Calculated properties

r2SCAN+U shifted to the HSE06 gap gives CoSnF4 in C2 a RI (long-wavelength limit) of 1.75, a high-frequency dielectric constant ε∞ of 3.07, a refractive index at a wavelength of 589 nm of 1.80, an optical birefringence (λ → ∞) of 0.106, a Δn at 589 nm of 0.139 and a Vd of 22.
r²SCAN predicts that tetragonal In3Pt4PdBa2 in P-4m2 has a D(EF) with spin-orbit interaction of 0.48 per eV per atom.
r²SCAN gives tetragonal NiLaSi in I4_1md an interband imaginary permittivity ε″ at 3 eV of 11 and an interband imaginary permittivity ε″ at 5 eV of 7.5.
r²SCAN gives Sr2Rh4BiSb3 in P-4m2 a number of 4d electrons per rhodium atom in filled states of 8.6, an occupied Rh 4d band center relative to the Fermi level of -2.46 eV, a number of 6s electrons per bismuth atom in filled states of 1.7, an occupied Bi 6s band center relative to the Fermi level of -11.54 eV, a number of 6p electrons per bismuth atom in filled states of 3.4 and an occupied Bi 6p band center relative to the Fermi level of -3.61 eV.
r2SCAN+U predicts that Co2P5O15 in P2/c has a logarithmic volume derivative of the magnetic moment of 0.02 and a B of 71.4 GPa.
r²SCAN predicts that rhombohedral RbZr2P3O12 in R-3c has an electron band mass of 5.80 m_e.
r2SCAN+rVV10 gives SrPtBi2 in Cmmm a bare conduction-electron plasma energy Ep of 3.04 eV, a lowest bare plasma energy over all polarisations of 2.68 eV, an energy of the lowest plasmon mode of 10.40 eV, a total solar absorptance of an opaque surface of 47 %, a T_lum (film thickness 10 nm) of 30 % and a bandwidth of hyperbolic dispersion of 0.00 eV.
r²SCAN predicts that monoclinic Sc4GeAsS2 in P2/m has a Re εr at 633 nm wavelength of 6.6 and an ε2 at 633 nm of 12.
r2SCAN+rVV10 gives orthorhombic Bi2Sn3In2 in Pnnm an interband imaginary permittivity ε″ at 0.5 eV of 219, an interband imaginary permittivity ε″ at 0.75 eV of 138, an interband imaginary permittivity ε″ at 1 eV of 98, an interband imaginary permittivity ε″ at 1.25 eV of 74, an interband imaginary permittivity ε″ at 1.5 eV of 49 and an interband imaginary permittivity ε″ at 2 eV of 24.
r²SCAN predicts that orthorhombic Al3Zn3Nb2 in Pmmm has an average Bader volume of Nb of 18.1 Å^3, an average Bader volume of Zn of 15.7 Å^3 and an average Bader volume of Al of 12.7 Å^3.
r²SCAN gives orthorhombic Ru2CaGeN in Cmcm a Re εr at 633 nm wavelength of 3.6 and an ε2 at 633 nm of 25.
r2SCAN+rVV10 shifted to the HSE06 gap gives orthorhombic ScLuS2Cl2 in Pmm2 a RI (long-wavelength limit) of 2.17, a high-frequency dielectric constant ε∞ of 4.72, a refractive index at a wavelength of 589 nm of 2.27, an optical birefringence (λ → ∞) of 0.212, a Δn at 589 nm of 0.280 and a Vd of 15.